formula; space group; system; method; average DOS within approximately ±0.4 eV of the Fermi level [states/eV per atom]
Sn₁₂LaCa₃; P4/mmm; neutral N at an interstitial site (Nᵢ), 32-site supercell; optB88-vdW; 0.458